DFT results

diamond cubic Si, Sn–Ga complex (Sn_Si–Ga_Si), charge 0, spin 1/2, about C3v symmetry, nucleus: Si with 4 Si at 2.35 to 2.36 Å, 5.94 Å from the atom with the most spin, mean of 3 alike
functional: PBEsol on HSE06 geometries
remark: probably depends on the cell's size; the isotropic part lacks core polarization
isotropic HFCC of ²⁹Si: -2.83 MHz
anisotropic ²⁹Si hyperfine constant b (A∥ = a + 2b): -1.53 MHz